DFT results

Calculations on He trapped at a vacancy of Pd in Pd2Si (P-62m) (the lowest of the inequivalent Pd sites) with RPBE on rescaled r²SCAN geometries (remark: not checked against measurements) yield a common logarithm of the vacancy content per matrix atom that puts half of the He in He–vacancy complexes at 100 °C of -18.0, a common logarithm of the vacancy content per matrix atom that puts half of the He in He–vacancy complexes at 400 °C of -10.3 and a common logarithm of the vacancy content per matrix atom that puts half of the He in He–vacancy complexes at 800 °C of -6.7.

With r²SCAN, we obtain for He trapped at a vacancy of Ta in TaN (P-62m) (the lowest of the inequivalent Ta sites) (remark: not checked against measurements) a common logarithm of the vacancy content per matrix atom that puts half of the He in He–vacancy complexes at 100 °C of -54.6, a common logarithm of the vacancy content per matrix atom that puts half of the He in He–vacancy complexes at 400 °C of -30.3 and a common logarithm of the vacancy content per matrix atom that puts half of the He in He–vacancy complexes at 800 °C of -19.0.